DFT results

Compound; Space group; Theory; ΔHf [eV per atom]
C12H9F3N2Si; P-1; r²SCAN+rVV10; -0.41